compound & space group & case & functional & result \\
\hline
ordered SnS$_{1.25}$Te$_{0.75}$ & Pm & - & SG4 & density of states within about 0.4 eV of the Fermi level 0.184 states/eV per atom \\
2H delafossite silver aluminum oxide & - & substitutional Au on the Al site, on 1 of 8 sublattice sites & DFT-r2SCAN & substitution energy 10.37 eV \\